Formula; Case; Functional; Remark; Result
cleavage by F⁻ with NH4⁺ of the Si–N bond of Si(OSiH3)(NH2)2–NHSiH3, a silicon oxynitride cluster, in aqueous medium; with 3 extra water molecules treated explicitly, 1 mol L⁻¹ preassembled etchant, via an associative pathway; LC-ωPBE-D3(BJ)/SMD//B3LYP-D4; "this method missed its lab check; probably overstates the barrier, as another protonated group would leave first; ωB97M-V's Si-N barriers are far below those from measured etch rates"; "ΔG‡ at 25 °C (maximum rise in G from the reactants or any prior on- or off-path minimum) 51.0 kJ mol⁻¹; log₁₀(k_TST/s⁻¹) per bond (25 °C, [preassociated etchant] = 1 M) 3.9"
reaction SiH3N(CH3)2* → N(CH3)2* + SiH3* on Si-terminated CoSi2(111) precovered with 4.0 (Cp) per nm²; cell cross-section 1.49 nm^2; harmonic transition-state theory on RPBE//rev-vdW-DF2; "the layer has a lower arrangement that the search missed; the barrier may be too high, as the path starts above the reactants' lowest state; the barrier may be too low, as DFT didn't follow the whole path; may be too fast, as any rise to the separated fragments isn't counted"; log10 of the reactive sticking probability at 300 °C, assuming no blocking by the layer -30.8